With r2SCAN+rVV10, we obtain for SiMe3(NMe2) adsorbed on fluorinated monoclinic HfO2(001), with 7.6 bridging F per nm² (coverage 0.95 per nm², intact) (remark: one of several forms of this termination; the surface is metastable, as it has a lower form) a shortest N(adsorbate)-Hf(surface) bond length of 2.49 Å, a largest change in Si–N bond distance upon adsorption of 0.105 Å, a largest change in C–N bond distance upon adsorption of 0.043 Å and a largest change in C–H bond distance upon adsorption of -0.016 Å.